First-principles data

When a bilayer of H-WSTe (Te-W-S from the bottom) on H-WSTe (S-W-Te from the bottom) in AbA BaB stacking (stacking order: bottom → top, anions: uppercase) is calculated with HSE06 on r2SCAN+rVV10 geometries (remark: not checked against measurements), the vacuum-aligned VBM at Γ (upper-side vacuum) is -6.072 eV, the fraction of the VBM probability density in layer 1 from the bottom is 50 %, the fraction of the VBM probability density in layer 2 from the bottom is 50 %, the E_C − E_vac,top at 0.59 of the Γ→K path is -4.578 eV, the CBM weight on layer 1 from the bottom is 50 % and the CBM weight on layer 2 from the bottom is 50 %.
When a bilayer of GaSe-type Ga2SSe (S-Ga-Ga-Se from the bottom) on H-MoTe2 in AbA CbbC stacking (anion positions in capital letters, lowest plane first, strained to remove the lattice mismatch) is calculated with HSE06 on r2SCAN+rVV10 geometries (remark: not checked against measurements), the E_v(K) vs. top-surface vacuum level is -5.033 eV, the fraction of the VBM probability density in layer 1 from the bottom is 100 %, the fraction of the VBM probability density in layer 2 from the bottom is 0.00 %, the K-point conduction-band minimum (CBM) measured from the upper-surface vacuum level is -3.698 eV, the CBM weight on layer 1 from the bottom is 100 % and the CBM weight on layer 2 from the bottom is 0.00 %.
We ran HSE06 on r2SCAN+rVV10 geometries on a GaSe/ZrSSe van der Waals heterostructure with GaSe below and ZrSSe above, AbbA CbA stacked, ZrSSe sequence S-Zr-Se from the bottom (anion positions in capital letters, lowest plane first, strained to remove the lattice mismatch) (remark: not checked against measurements) and found that its highest valence-band energy minus the top-side vacuum energy, at 0.18 of the way from the Γ point to the K point is -6.289 eV, its fraction of the VBM probability density in layer 1 from the bottom is 88 %, its fraction of the VBM probability density in layer 2 from the bottom is 12 %, its vacuum-aligned CBM at M (top-side vacuum reference) is -5.031 eV, its CBM weight on layer 1 from the bottom is 1 % and its CBM weight on layer 2 from the bottom is 99 %.
When a bilayer of GaSe-type In2SSe (Se-In-In-S from the bottom) on GaSe-type In2SSe (S-In-In-Se from the bottom) in AbbA BaaB stacking (sites lettered from the bottom, anions in capitals) is calculated with rev-vdW-DF2 (remark: not checked against measurements), the valence band edge E_v relative to the vacuum above the top surface is -6.181 eV and the conduction-band minimum (CBM) measured from the upper-surface vacuum level is -5.105 eV.